Calculated properties

Calculations on Li2BaIrCl8 (space group P-1) with HSE yield a theoretical bandgap of 1.5 eV. With HSE, we obtain for Ag1 F1 Mo1 O3 (space group P2_1/m) a theoretical bandgap of 3.1 eV. With r²SCAN, we obtain for Ni2 Pt6 Zn1 (space group P4_2/mnm) a theoretical bandgap of 0.0 eV. Calculations on Ce1 Li2 S4 U1 (space group P2/m) with HSE yield a theoretical bandgap of 0.3 eV. With HSE, we obtain for Ga1 Pt2 Sb1 (space group P-6m2) a theoretical bandgap of 0.0 eV. Calculations on In1 Na1 O3 Rb2 (space group Cmme) with HSE yield a theoretical bandgap of 3.2 eV. Calculations on As4 Ga4 Hg1 S1 (space group R3m) with HSE yield a theoretical bandgap of 1.1 eV. Calculations on I6 In1 Rb2 Sm1 (space group R3) with HSE (remark: 4f levels left out) yield a theoretical bandgap of 3.0 eV. Calculations on Al1 Sb2 Sr1 (space group C2/c) with HSE yield a theoretical bandgap of 0.9 eV. With HSE, we obtain for Si2 Sn1 Y2 (space group P4/mbm) a theoretical bandgap of 0.0 eV. With r²SCAN, we obtain for Al2 Ca1 Zn10 (space group Fmmm) a theoretical bandgap of 0.0 eV. Calculations on F6 Hg1 Sr1 (space group R-3m) with r²SCAN yield a theoretical bandgap of 1.0 eV. Calculations on Cs4AtCl3 (space group Cmmm) with r²SCAN+rVV10 yield a theoretical bandgap of 4.1 eV. Calculations on Cl4 Cs1 Na1 Zn1 (space group P2_1/m) with HSE yield a theoretical bandgap of 6.0 eV. Calculations on Cl1 N1 Rb1 (space group P2_1/c) with r²SCAN+rVV10 yield a theoretical bandgap of 4.4 eV. Calculations on BaInIO6 (space group P312) with HSE yield a theoretical bandgap of 4.1 eV.